compound, symmetry, system, theory, remark, result
W2FeRbO8, "P-3m1, No. 164", -, PBE+U, -, net magnetization 0.00 μB per atom
BaPbTi2O6, Amm2, on the lattice of BaPbSn2O6, MACE-MPA-0+D3(BJ) (machine-learned potential), -, lowest q = 0 optical phonon frequency ν_opt (minus sign if imaginary) -186.3 cm^-1
BiMg14LiO16, "P4/mmm, No. 123", -, DFT (PBEsol), -, volume per atom 9.9 Å³/atom
AlLuSc2O6, "P-6m2, No. 187", -, DFT (r2SCAN), -, formation energy per atom -3.57 eV per atom
Mn2FeCo, Pmm2, "+2% uniaxial strain along [001], other dimensions held", DFT (PBE), doubtful, density of states within about 0.2 eV of the Fermi energy 1.190 states/eV per atom; average v_F 2.647 10⁵ m/s; total energy per atom referenced to zero strain 6.399 meV/atom; uniaxial normal stress (compression negative) 9.441 GPa
Mo2W2NbHf, "Imm2, No. 44", using the HfZrW2Mo2 cell parameters, WC, -, density of states within about 0.2 eV of the Fermi energy 0.574 states/eV per atom
Rh2La3, "R-3, No. 148", -, DFT (r2SCAN), -, length of lattice vector a 8.974 Å; unit-cell parameter c 17.07 Å; density 7.815 g cm⁻³; average nearest-neighbour interatomic distance 2.925 Å
Ga2In2As3Sb, "Cm, No. 8", (001)-plane biaxial strain: -4.5%, DFT (PBEsol), -, calculated bandgap 0.00 eV